AlN, Pd_Al, charge -1, spin 1, about Cs symmetry, nucleus: Pd with 4 N at 2.13 to 2.16 Å, part of the defect and with the most spin by PBEsol on HSE06 geometries (remark: transition-metal guests' couplings missed their lab check; the orbital term is left out, and may be large) -> isotropic ¹⁰⁵Pd hyperfine coupling a 30.7 MHz, anisotropic hyperfine parameter b for ¹⁰⁵Pd (A∥ = a + 2b) -10.5 MHz